## ZrTaRu [No. 107]
HSE06 hybrid DFT results
theoretical band gap: 0.00 eV

## Co5Pt2 [No. 12], (001) surface, 17.1 Å film
GGA-PBEsol results
DOS near EF (about ±0.2 eV): 1.116 states/eV per atom
DOS spin polarization near EF: -70.44 %
largest on-site spin moment: 2.028 μ_B

## Pb5SnS4Se2 [No. 164], (10-10) surface, 3.6 Å film
HSE06 hybrid DFT results
E_vac − E_VBM: 4.51 eV

## ZrCu4Zn [F-43m], neutral Zr vacancy, 24-atom cell
HSE03 results
DOS near EF (about ±0.4 eV): 0.389 states/eV per atom

## Ag2Cr2TiSe6 [No. 162], (10-10) surface, 5.4 Å film
GGA-PBEsol results
total magnetic moment per atom: 0.24 μB/atom

## Sr2Cu2SSeF2 [P4mm], Mn substituting for Cu, 1 in 8
GGA-PBEsol results
net μ_spin per cell: 4.074 μ_B
largest on-site spin moment: 3.372 μ_B

## BaSrAgSb [F-43m]
B3LYP results
theoretical largest Eg near the Fermi energy: 1.057 eV
theoretical ε(lowest unoccupied) − ε(highest occupied): 1.057 eV

## Gd3CI3 [No. 11]
HISS results
largest on-site spin moment: 7.119 μ_B

## AgAs2 [No. 14]
GGA-PBEsol results
bulk modulus B: 61 GPa

## LaTlInBiSe4 [No. 10]
HSE06 hybrid DFT results
theoretical band gap: 0.66 eV

## CdZn2Te3 [No. 9], thallium substituting for cadmium, 1 in 6
TM results
remark: doubtful: the moment doesn't fit the electron count, so bands are partly filled on this k-mesh
theoretical largest Eg near the Fermi energy: 0.543 eV
theoretical ε(lowest unoccupied) − ε(highest occupied): 0.000 eV

## LaFI2, bismuth substituting for lanthanum in a sheet, 1 in 9
HSEsol results
E_vac − E_VBM: 7.14 eV

## Rh4CoNi5 [No. 12], (100) surface, 6.4 Å film
PBEsol+DMFT results
largest paramagnetic-state d-shell local moment at long times: 1.195 μ_B
largest unscreened (instantaneous) d-shell local moment: 1.778 μ_B
quasiparticle mass renormalisation: 2.030

## CdBiSb [P1], neutral Bi-on-Cd antisite (site 2 of 2), 36-atom cell
DFT-LDA results
DOS near EF (about ±0.4 eV): 0.421 states/eV per atom

## La3Cu8Zn [No. 156], neutral lanthanum monovacancy (next to 12 Cu and 4 La), 36-atom cell, from the pure elements
PET-OMAD-S (machine-learned potential) results
energy of formation: 1.38 eV

## BeCd3Zn2Te6 [P1], neutral Cd-on-Te antisite (site 4 of 6), 24-atom cell
GGA-PBEsol results
average outward relaxation of the first-neighbor shell around the defect: -0.034 Å
maximum host-atom displacement Δr_max: 0.354 Å

## MgCd2Sn3O6 [No. 1], indium substituting for cadmium (site 1 of 2), 1 in 4
optB88-vdW results
remark: doubtful: it includes the strain energy of another functional's geometry
substitutional energy: 0.47 eV

## In2Al2P3As [No. 8]
r2SCAN meta-GGA results
unit-cell edge length a: 13.50 Å
lattice constant b: 4.052 Å
lattice parameter c: 7.017 Å

## Mg2GeO4 [No. 55], (110) surface, 8.9 Å film
DFT-LDA results
electron affinity: 3.67 eV

## HfZr4CN4 [No. 44], (010) surface, 4.6 Å film
HSE06 hybrid DFT results
remark: doubtful
DOS near EF (about ±0.2 eV): 0.358 states/eV per atom

## anti-CdI2-type Ta2C, chlorine substituting for carbon, 16.7% Cl
OFR2 results
DOS near EF (about ±0.4 eV): 0.403 states/eV per atom

## Ni6Zn2C [Fm-3m], (111) surface, 4.2 Å film
r2SCAN meta-GGA results
mean NN distance: 2.003 Å
extent of the slab's atomic coordinates along the surface normal: 2.297 Å
shortest interatomic distance: 1.844 Å

## Ge15Si [Fmm2], Al substituting for Ge (site 4 of 5), 1 in 30
r2SCAN meta-GGA results
substitutional energy: 0.26 eV

## PdNi3 [No. 166], (11-20) surface, 6.4 Å film
HSE06 hybrid DFT results
DOS near EF (about ±0.2 eV): 0.199 states/eV per atom
DOS spin polarization near EF: 28.10 %
largest on-site spin moment: 1.220 μ_B